{"compound": "aluminium nitride", "system": "ε_biax = +3.6% in the (0001) plane", "method": "GW (G0W0 from PBE)", "calculated bandgap energy [eV]": 5.01, "experimental value": "unstrained AlN (adamantine, P63mc): band gap = 6.2 eV (300 K)"}
{"compound": "BAl5As6", "space_group": "Pmm2, orthorhombic", "method": "GFN1-xTB (tight binding)", "cell volume per atom [Å³/atom]": 20.1}
{"compound": "Zn2SeTe", "space_group": "P3m1, trigonal", "system": "under 4 GPa", "method": "PW91", "lowest q = 0 optical phonon frequency ν_opt (minus sign if imaginary) [1/cm]": 36.80}
{"compound": "In3GaAs2P2", "space_group": "R3m, rhombohedral", "method": "DFT (PBE)", "cell volume per atom [Å³/atom]": 26.6}
{"compound": "Pb4SnS3Se2", "space_group": "I4mm, tetragonal", "system": "uniaxial strain ε = +0.5% along [100]", "method": "r2SCAN meta-GGA", "E(ε) − E(0) [meV per atom]": 0.117, "tension-positive uniaxial stress [GPa]": 0.309}
{"compound": "GaAlN2", "space_group": "P3m1, trigonal", "system": "ordered P3m1 structure with 33% unlike-atom pairs", "method": "HSE06@PBE", "calculated bandgap energy [eV]": 4.11}
{"compound": "1T-nickel ditelluride", "space_group": "P-3m1, trigonal", "system": "-3% uniaxial deformation along [0001], cell otherwise fixed", "method": "DFT (PBE)", "D(E) averaged from about 0.2 eV below to about 0.2 eV above EF [states/eV per atom]": 0.504, "Fermi velocity averaged over the Fermi surface [10⁵ m/s]": 6.191}
{"compound": "BiRuTi2O6", "space_group": "R3, rhombohedral", "method": "AM05", "cell volume per atom [Å³/atom]": 11.4}